| compound | functional | remark | thermochemical threshold energy at 0 K [eV] |
|---|---|---|---|
| gas-phase ion-pair formation e⁻ + GaMe(OH) → Ga(OH)⁺ + CH3⁻ + e⁻ | PBE0-D3(BJ)//ωB97X-D3(BJ) | not checked against measurements | 10.52 |